Calculated properties

We ran PBEsol on PbTiSe3 (Pm-3m) and found that its R(589 nm) is 52.33 %, its index of refraction at 589 nm is 2.615 and its imaginary part of the refractive index at 589 nm is 2.979.
We ran r²SCAN on ordered Ba$_{0.75}$Ca$_{0.25}$O (Cmmm) and found that its volumetric mass density is 5.511 g cm⁻³, its average nearest-neighbor distance is 2.622 angstrom, its a is 7.616 angstrom, its b-axis lattice constant is 10.73 angstrom, its cell length c is 3.805 angstrom and its mean distance d$_{avg}$ of the 6 nearest atoms from the Ba site is 2.726 angstrom.